First-principles data

trigonal CdGa2SiO6 (P-3m1) | r2SCAN+D3(BJ) | mean electron mass: 0.28 m_e